Calculated properties

hexagonal WS<sub>2</sub>(0001) with a hexagonal Pt<sub>2</sub>B(0001) overlayer
functional: r2SCAN+rVV10
remark: this method failed a lab check: work of separation
work per unit area to separate the interface into two free surfaces: 0.682 J m⁻²